Task: estimate the ωB97M-V//ωB97X-D3(BJ) result for the reaction InCl2(NH2)(g) → InCl(NH2)(g) + Cl(g) (remark: not checked against measurements).
Answer: bond dissociation energy (BDE) at 0 K 3.88 eV

Q: What does B2GP-PLYP-D3(BJ)//ωB97X-D3(BJ) give for the gas-phase dissociation Ni(NH2)2 → Ni(NH2) + NH2 (remark: not checked against measurements; spin-contaminated; an electronic state is unsure)?
A: The bond dissociation energy (BDE) at 0 K is 3.80 eV.

Task: estimate the CCSD(T)//ωB97X-D3(BJ) result for the gas-phase dissociation GaMeF2 → GaMeF + F (remark: not checked against measurements).
Answer: bond dissociation energy (BDE) at 0 K 5.59 eV

Task: estimate the r2SCAN-D4//ωB97X-D3(BJ) result for bond scission in a free Mo(CO)6 molecule to form Mo(CO)5 and CO (remark: not checked against measurements).
Answer: bond dissociation energy (BDE) at 0 K 1.75 eV

Task: estimate the ωB97M-V//ωB97X-D3(BJ) result for the gas-phase dissociation tBuI → tBu + I (parent molecule: tert-butyl iodide) (remark: not checked against measurements).
Answer: bond dissociation energy (BDE) at 0 K 2.21 eV

Task: estimate the r2SCAN-D4//ωB97X-D3(BJ) result for the gas-phase dissociation SnCl3(NEtMe) → SnCl3 + NEtMe (remark: not checked against measurements).
Answer: bond dissociation energy (BDE) at 0 K 2.19 eV

Q: What does CCSD(T)//ωB97X-D3(BJ) give for the gas-phase dissociation SiF(OMe) → SiF + OCH3 (remark: not checked against measurements)?
A: The bond dissociation energy (BDE) at 0 K is 5.02 eV.

Task: estimate the PBE0-D3(BJ)//ωB97X-D3(BJ) result for bond scission in a free Rh(CO)4 molecule to form Rh(CO)3 and CO (remark: not checked against measurements).
Answer: bond dissociation energy (BDE) at 0 K 1.05 eV

Q: What does r2SCAN-D4//ωB97X-D3(BJ) give for the gas-phase dissociation SiH3(NEt2) → SiH3 + NEt2 (remark: not checked against measurements)?
A: The bond dissociation energy (BDE) at 0 K is 3.38 eV.

Q: What does PBE0-D3(BJ)//ωB97X-D3(BJ) give for the gas-phase dissociation Mo(CO)(PH3) → Mo(CO) + PH3 (remark: not checked against measurements; a ground state's spin is unsure; the neutral has a lower form)?
A: The bond dissociation energy (BDE) at 0 K is 1.15 eV.

Q: What does B2GP-PLYP-D3(BJ)//ωB97X-D3(BJ) give for the reaction RhHF2(g) → RhF2(g) + H(g) (remark: not checked against measurements)?
A: The bond dissociation energy (BDE) at 0 K is 1.97 eV.

Q: What does ωB97M-V//ωB97X-D3(BJ) give for the reaction SrI2(g) → SrI(g) + I(g) (remark: not checked against measurements)?
A: The bond dissociation energy (BDE) at 0 K is 3.69 eV.

Task: estimate the PBE0-D3(BJ)//ωB97X-D3(BJ) result for the reaction Ru(O)H2(g) → Ru(O)H(g) + H(g) (remark: not checked against measurements).
Answer: bond dissociation energy (BDE) at 0 K 2.66 eV

Task: estimate the B2GP-PLYP-D3(BJ)//ωB97X-D3(BJ) result for bond scission in a free Ta(SiH3)F4 molecule to form TaF4 and SiH3 (remark: not checked against measurements).
Answer: bond dissociation energy (BDE) at 0 K 2.39 eV

Q: What does PBE0-D3(BJ)//ωB97X-D3(BJ) give for the gas-phase dissociation Hf(tBu)Cl3 → HfCl3 + tBu (remark: not checked against measurements)?
A: The bond dissociation energy (BDE) at 0 K is 2.85 eV.

Task: estimate the r2SCAN-D4//ωB97X-D3(BJ) result for the reaction TaOCl(g) → TaCl(g) + O(g) (remark: not checked against measurements; a ground state's spin is unsure; lacks the spin-orbit correction).
Answer: bond dissociation energy (BDE) at 0 K 8.64 eV

Task: estimate the PBE0-D3(BJ)//ωB97X-D3(BJ) result for the gas-phase dissociation SiH2(OMe2) → SiH(OMe2) + H (remark: not checked against measurements).
Answer: bond dissociation energy (BDE) at 0 K 3.15 eV

Task: estimate the B2GP-PLYP-D3(BJ)//ωB97X-D3(BJ) result for the reaction SeO(OH)2(g) → Se(OH)2(g) + O(g) (remark: not checked against measurements).
Answer: bond dissociation energy (BDE) at 0 K 4.06 eV

Task: estimate the r2SCAN-D4//ωB97X-D3(BJ) result for the gas-phase dissociation GeHMe2Cl → GeHMe2 + Cl (remark: not checked against measurements).
Answer: bond dissociation energy (BDE) at 0 K 4.33 eV

Q: What does PBE0-D3(BJ)//ωB97X-D3(BJ) give for bond scission in a free ZrO(OH)2 molecule to form ZrO(OH) and OH (remark: not checked against measurements)?
A: The bond dissociation energy (BDE) at 0 K is 5.08 eV.

Q: What does ωB97M-V//ωB97X-D3(BJ) give for bond scission in a free S(OH)2 molecule to form S(OH) and OH (remark: not checked against measurements)?
A: The bond dissociation energy (BDE) at 0 K is 3.17 eV.

Q: What does PBE0-D3(BJ)//ωB97X-D3(BJ) give for the gas-phase dissociation SO(OH)2 → SO2(OH) + H (parent molecule: sulfurous acid) (remark: not checked against measurements)?
A: The bond dissociation energy (BDE) at 0 K is 3.54 eV.

Task: estimate the r2SCAN-D4//ωB97X-D3(BJ) result for bond scission in a free Pb(OH)2 molecule to form Pb(OH) and OH (remark: not checked against measurements).
Answer: bond dissociation energy (BDE) at 0 K 3.36 eV

Task: estimate the CCSD(T)//ωB97X-D3(BJ) result for the gas-phase dissociation Ge(NMe2) → Ge + NMe2 (remark: not checked against measurements; an atom's spin-orbit lowering may be too small).
Answer: bond dissociation energy (BDE) at 0 K 3.23 eV